r2SCAN+rVV10 gives Bi6MnSe10 in R-3m a u$_{rms}$ of Bi along c at 298 K of 0.135 Å, a root mean square atomic displacement (Bi, ⊥ c, 298 K) of 0.103 Å, a u$_{rms}$ of Mn along c at 298 K of 0.129 Å, a root mean square atomic displacement (Mn, ⊥ c, 298 K) of 0.112 Å, a u$_{rms}$ of Se along c at 298 K of 0.119 Å and a root mean square atomic displacement (Se, ⊥ c, 298 K) of 0.100 Å.

r2SCAN+U predicts that BaF$_2$Fe$_2$O$_7$P$_2$ in Pmmn has a r.m.s. amplitude of vibration of phosphorus parallel to the a axis at 298 K of 0.070 Å, a r.m.s. amplitude of vibration of phosphorus parallel to the b axis at 298 K of 0.072 Å, a u$_{rms}$ of P along c at 298 K of 0.076 Å, a r.m.s. amplitude of vibration of oxygen parallel to the a axis at 298 K of 0.091 Å, a r.m.s. amplitude of vibration of oxygen parallel to the b axis at 298 K of 0.097 Å and a u$_{rms}$ of O along c at 298 K of 0.099 Å.